Calculations on Ti replacing Si in a stack of amorphous HfO2 and amorphous SiO2 between TiN(001) electrodes, O excess 1.7 nm⁻² (2.8 Å from the electrode's outer plane at interface 2 (with the amorphous SiO2), at a site bonded to 4 O, 8.6×10¹³ per cm²) with LAK (remark: one site in one model; only its sign was checked against measurements) yield a shift of the electron barrier (positive if the effective work function rises) of 0.10 eV.

Calculations on substitutional Si at the Zr site in an amorphous ZrO2 stack between TiN(001) electrodes with 5.2 extra O/nm² (site coordinated to 1 N and 6 O, 2.5 Å from the electrode's surface plane at interface 1, 8.6×10¹³ cm⁻²) with GGA-PBEsol (remark: one site in one model; includes a wider rearrangement of the stack; only its sign was checked against measurements) yield a shift of the electron barrier (positive if the effective work function rises) of -0.02 eV.

Calculations on substitutional Cl_O in the a-Ta2O5-based stack between TiN(001) electrodes, O excess 5.2 nm⁻² (site coordinated to 1 Ta and 1 Ti, 2.2 Å from the electrode's surface plane at interface 1, 8.6×10¹³ cm⁻²) with HSE06 (remark: one site in one model; only its sign was checked against measurements) yield a shift of the electron barrier (positive if the effective work function rises) of -0.08 eV.